Calculated properties

Task: estimate the a mean-field microkinetic model on rev-vdW-DF2 (worse than guessing on published processes) result for thermal ALD of CoAl on Al/Co-terminated CoAl(110) from CoCp2, then Al(CH3CH(CH2)CH3)3 (doses: 10 Pa for 2 s then 100 Pa for 10 s, with 5 s purges) (remark: this model missed its lab check; the model has no sink for the precursor's carbon, so any that stays limits growth; no growth of CoAl, with solid C favoured; that may be false, as this functional puts deposition too far uphill).
Answer: net Al growth per cycle (200 °C) 0.00 atoms/nm², net Co growth per cycle (200 °C) 0.00 atoms/nm², net Al growth per cycle (300 °C) 0.00 atoms/nm², net Co growth per cycle (300 °C) 0.00 atoms/nm², net Al growth per cycle (400 °C) 0.00 atoms/nm² and net Co growth per cycle (400 °C) 0.00 atoms/nm²

Task: estimate the PBE0-D3(BJ)/SMD//B3LYP-D4 result for the aqueous Ge(SiH3)3-SiH3 + HF reaction (Ge–Si cleavage, SiGe cluster model) (direct reaction in 1 M etchant without forming an adduct, 3 extra explicit solvent waters) (remark: this method missed its lab check).
Answer: Gibbs energy of the reactant complex relative to the separated reactants (25 °C) 31.9 kJ/mol, Gibbs energy of the transition state relative to the separated reactants (Ge-F forms, Ge-Si breaks and 4 H transfers, 25 °C) 202.5 kJ/mol and Gibbs energy of the product complex relative to the separated reactants (25 °C) 65.4 kJ/mol